{"compound": "electron-impact ion-pair formation from gas-phase PH2(NiPr2) yielding PH2⁻ and rearranged NiPr2⁺", "method": "B2GP-PLYP-D3(BJ)//ωB97X-D3(BJ)", "remark": "not checked against measurements", "Eth (thermochemical, 0 K) [eV]": 6.17}